Calculated properties

According to DFT (r2SCAN), monoclinic Ir2Ga9 (space group No. 7) has a mean net atomic charge of Ir from Bader analysis of -1.37 e and a mean net atomic charge of Ga from Bader analysis of 0.30 e.